Within DFT-HSE06, an O vacancy with added H near the interface of amorphous HfO2 on amorphous InGaZnO4 (1.9 Å into the amorphous HfO2 from interface 1) (remark: one site in one model; the passivant doesn't stay bonded at the defect) is found to have a net spin moment, q = +3 of 0.00 μ_B, a length of the shortest bond formed by the H atom, with O, charge state +3 of 1.002 angstrom and an IAO-based partial atomic charge on H at total charge +3 of 0.35 e.